Simulation summary

Nb(CH2)(CH3)2Cl2 + H2O abstraction channel of the gas-phase Nb(CH3)3Cl2 + OH reaction; PBE0-D3(BJ)//ωB97X-D3(BJ) (remark: the same calculation in ωB97M-V missed its lab check on transition metals' reaction enthalpies; a species has a lower, rearranged form); ΔrH(298 K): -87.1 kJ/mol